Simulation summary

formula  case  functional  remark  result
amorphous SiO2 with a surface OH density of 4.1 nm⁻²  O atom (in C7H8OSi; bonded to C and Si; accepting an H bond from O) of the adsorbed product of the step O-H* + O-SiPh(OMe)2* → (O)2SiPh(OMe)* + MeOH (earlier: SiPh(OMe)3 binds at O-H and loses OMe as MeOH), 0.69 nm⁻² coverage  HSE06 ΔSCF on r²SCAN+rVV10 geometries  not checked against measurements; one small patch, and a learned potential made the glass; the surface is metastable, as it has a lower form; the product may have lower forms  core-level O 1s binding-energy shift (relative to O bonded to C and Si in gaseous SiPh(OMe)3) 0.54 eV
amorphous InGaZnO4  O atom (neighbours Ga at 1.81 Å (which has 4 O), Ga at 1.82 Å (4 O), Zn at 1.96 Å (4 O)), non-defective cell, melt-quench realization 3  HSE06 ΔSCF on r²SCAN geometries  not checked against measurements; a learned potential made the glass  core-level O 1s binding-energy shift (relative to its element's mean in the defect-free film) 0.29 eV